Simulation summary

crystal & symmetry & case & method & remark & result & experiment \\
\hline
zinc-blende ZnSe & F-43m & Ti on Zn's site, in its lowest form at each charge & r²SCAN & not checked against measurements & charge-state transition level (+/0) referenced to the VBM 1.14 eV; dε(+1/0)/dP, referenced to the VBM -7 meV/GPa; rate of change with pressure of E$_{C}$ − E$_{T}$ for the (+1/0) level 73 meV/GPa & ZnSe (F-43m): defect level above the valence band = 1.75 eV (for Ti, donor (0/+), substitutional on cation site) \\
α-MoO$_{3}$ & Pnma, no. 62 & W$_{\mathrm{i}}$ defect & r²SCAN+rVV10 with HSE06 band edges & a lower state may be missing; spin-orbit coupling matters here, and is left out; less sure for a partly filled d or f shell; an unsure finite-size correction; the host's gap is unsure & charge-state transition level (6+/5+) referenced to the VBM 1.31 eV; charge-state transition level (6+/5+) under the CBM 1.94 eV & - \\
4H-SiC & - & complex formed by Si-site vanadium and Si-site Sc, on the quasi-cubic site of Si and the quasi-cubic site of Si, net spin 1 μB at charge -1 and 2 μB at charge -2 & HISS & the pair isn't bound at some charges; this method missed its lab check & charge-state transition level (−/2−) referenced to the VBM 2.74 eV; charge-state transition level (−/2−) under the CBM 0.94 eV & - \\
HfSiO$_{4}$ & I4$_{1}$/amd, no. 141 & Er$_{\mathrm{Si}}$ defect & DD-RSH-CAM & this method missed its lab check; 4f levels left out & acceptor ionization energy (0/−) 2.64 eV; charge-state transition level (0/−) under the CBM 6.25 eV & - \\
YAl3N4 & Cm & Pd on Y's site, an ordered alloy & DD-RSH-CAM & less sure for a partly filled d or f shell; a charge may not be stable & charge-state transition level (2−/3−) referenced to the VBM 4.24 eV; charge-state transition level (2−/3−) under the CBM 0.02 eV & - \\
monoclinic Ga$_{2}$O$_{3}$ & - & Ta$_{\mathrm{Ga}}$ defect, on the Ga site with 6 O neighbours at a mean 2.00 Å, net spin 0 μB at charge +2 and 1 μB at charge +1 & r²SCAN & one charge would lose its carrier to a band; this method missed its lab check & charge-state transition level (2+/+) referenced to the VBM 3.05 eV; charge-state transition level (2+/+) under the CBM -0.03 eV & - \\
ZrSiO$_{4}$ & I4$_{1}$/amd, no. 141 & Li$_{\mathrm{Si}}$ defect & r²SCAN with HSE06 band edges + a polaron self-interaction correction & an unsure finite-size correction; the host's gap may be too narrow; the carriers probably lie mostly on the host's atoms & charge-state transition level (2−/3−) referenced to the VBM 2.18 eV; charge-state transition level (2−/3−) under the CBM 4.27 eV & - \\
ferroelectric TaLiO$_{3}$ & - & Rh$_{\mathrm{Li}}$ defect & DD-RSH-CAM & less sure for a partly filled d or f shell & charge-state transition level (3+/2+) referenced to the VBM 1.93 eV; charge-state transition level (3+/2+) under the CBM 4.61 eV; charge-state transition level (2+/0) referenced to the VBM 4.39 eV; charge-state transition level (2+/0) under the CBM 2.15 eV; charge-state transition level (0/2−) referenced to the VBM 5.74 eV; charge-state transition level (0/2−) under the CBM 0.80 eV & - \\